First-principles data

three-O-backbonded Si dangling bond plus CH<sub>3</sub> near the interface between SiO<sub>2</sub> and the polar faces of 4H-SiC, 4.6 Å into the amorphous SiO2 from interface 1, the Si face, (0001), of 4H-SiC against SiO2 by DFT (r2SCAN) (remark: one site in one model; shallow levels aren't counted; a lower structure may be missing) -> stable charge state across the 4H-SiC band gap 0.00 e